[HSE06 on r²SCAN geometries] amorphous InGaZnO4 generated with a cooling rate of 3 K/ps, O atom (bonded to 3 Ga; 3.09 Å from the defect) at an O vacancy (charge +2; the missing O was bonded to 2 In and 1 Zn; nearest metals In at 2.2 Å, Zn at 2.5 Å, Ga at 2.9 Å, In at 3.4 Å and Zn at 3.5 Å) (remark: such values missed their lab check; a learned potential made the glass): ¹⁷O C_Q = 6.23 MHz